{"compound": "Hf3Mn2Si4", "space_group": "C2/m", "method": "r2SCAN", "mean Bader basin volume V_Bader of Hf [Å³]": 14.1, "mean Bader basin volume V_Bader of Mn [Å³]": 12.8, "mean Bader basin volume V_Bader of Si [Å³]": 18.3}
{"compound": "F4 Pt1", "space_group": "Cmce, orthorhombic", "method": "r²SCAN+rVV10", "mean Bader basin volume V_Bader of Pt [Å³]": 12.0, "mean Bader basin volume V_Bader of F [Å³]": 11.6}
{"compound": "Mg2 Sn4 Sr1", "space_group": "C2/c, monoclinic", "method": "r2SCAN", "mean Bader basin volume V_Bader of Sr [Å³]": 21.0, "mean Bader basin volume V_Bader of Mg [Å³]": 8.5, "mean Bader basin volume V_Bader of Sn [Å³]": 38.5}
{"compound": "Ca2 Mg3 Y1", "space_group": "P4/mmm, tetragonal", "method": "r2SCAN", "mean Bader basin volume V_Bader of Ca [Å³]": 18.2, "mean Bader basin volume V_Bader of Y [Å³]": 25.5, "mean Bader basin volume V_Bader of Mg [Å³]": 39.5}